Simulation summary

Compound, Space group, Case, Method, Remark, Wavenumber of the lowest-lying optical phonon at the Brillouin zone centre (negative if imaginary) [cm-1]
B2 CoGa, Pm-3m, -2.4% uniaxial strain along [110], AM05, -, 239.3
orthorhombic TiTaSi₂, No. 25, -, PET-OMAD-S (machine-learned potential), doubtful: it relaxed to a cell whose proportions differ from the given one's by over 8%, 173.0